Computed values

Formula; Space group; Case; Functional; Remark; Result
rhombohedral C₅HfTi₃W; R3m, rhombohedral; neutral vacancy on the Ti sublattice (site 3 of 3), 40-atom cell, μi = μi(pure element); r²SCAN+SOC; doubtful: it includes the strain energy of another functional's geometry; formation enthalpy 9.29 eV
monoclinic ordered In₀.₈₇₅Ga₀.₁₂₅Se₀.₆₂₅S₀.₃₇₅; Pm, monoclinic; -; HSE06+D3(BJ); -; effective mass of electrons 0.15 mₑ
monoclinic Al₂N₆Sc₃Y; Cm, monoclinic; -; DFT-PBEsol; -; E_form -1.65 eV per atom
AgGaPd₂; -; (110)-oriented slab, t ≈ 8 Å, outermost Ag atoms replaced with Cd; DFT-HSE06; -; density of states within about 0.2 eV of the Fermi energy 0.277 states/eV per atom